DFT results

Calculations on Ba2HfO4(0 0 1) in No. 139 (13.5 Å thick film) with SevenNet-l3i5 (machine-learned potential) yield a surface energy γ of 0.47 J/m2. With TPSS, we obtain for the (0001) surface of α-quartz GeO2 in P3221 (7.6 Å film) (remark: doubtful: it includes the strain energy of another functional's geometry) a surface energy γ of 0.86 J/m2. Calculations on ZrMoN2(11-20) in No. 187 (5.9 Å thick film) with DFT (LDA) (remark: doubtful: it includes the strain energy of another functional's geometry) yield a surface energy γ of 2.69 J/m2. Calculations on laurionite-type HPbOBr(1 0 0) (7.3 Å thick film) with DFT-PBEsol yield a surface energy γ of 0.32 J/m2. Calculations on HfSnS4(1 1 0) in No. 88 (8.8 Å thick film) with WC (remark: doubtful: it includes the strain energy of another functional's geometry) yield a surface energy γ of 0.37 J/m2. Calculations on 2H-aluminium phosphide(10-10) (6.7 Å thick film) with PBEsol+D3 (remark: doubtful: it includes the strain energy of another functional's geometry) yield a surface energy γ of 1.02 J/m2. Calculations on hafnia(1 0 0) in No. 137 (5.3 Å thick film) with PET-OMAD-S+D3(BJ) (machine-learned potential) yield a surface energy γ of 2.33 J/m2. Calculations on the (001) surface of V2NbTa2C5 in Immm (7.7 Å film) with DFT-r2SCAN (remark: doubtful: it includes the strain energy of another functional's geometry) yield a surface energy γ of 3.59 J/m2. Experiment gives Ti (P63/mmc) a mean surface energy of 1.7 J/m². With DFT-PBE, we obtain for hcp titanium(11-20) (7.3 Å thick film) a surface energy γ of 1.88 J/m2. With DFT-PBEsol, we obtain for the (0001) surface of hexagonal Na3Sb in P63/mmc (19.1 Å film) (remark: doubtful: it includes the strain energy of another functional's geometry) a surface energy γ of 0.29 J/m2. When SiO2 (quartz, P3121) is measured, the mean surface energy is 0.78 J/m² (powder). With PW91, we obtain for alpha-quartz silicon dioxide(0001) in No. 154 (7.3 Å thick film) (remark: doubtful: it includes the strain energy of another functional's geometry) a surface energy γ of 2.33 J/m2. With DFT-PBE, we obtain for AgSe(1 1 0) in No. 216 (6.3 Å thick film) a surface energy γ of 0.30 J/m2. With DFT-PBE, we obtain for InGaN2(1 0 0) in No. 31 (6.8 Å thick film) a surface energy γ of 1.23 J/m2. Calculations on PtPdSi2(1 0 0) in No. 31 (3.6 Å thick film) with DFT-r2SCAN (remark: doubtful: it includes the strain energy of another functional's geometry) yield a surface energy γ of 1.26 J/m2. With MACE-MPA-0 (machine-learned potential), we obtain for the (11-20) surface of CdSnTe3 in R3m (8.9 Å film) a surface energy γ of -0.01 J/m2. Calculations on B19 MgCd(1 1 0) (8.2 Å thick film) with DFT-PBE yield a surface energy γ of 0.52 J/m2.